Computed values

When orthorhombic Ca2AgAu2 in Immm is calculated with r2SCAN meta-GGA, the shear modulus is 22.4 GPa, the Young's modulus is 59.9 GPa, the Poisson ratio is 0.34, the density is 8.23 g/cm³, the hydrostatic bulk modulus is 61.0 GPa and the universal anisotropy index is 0.65.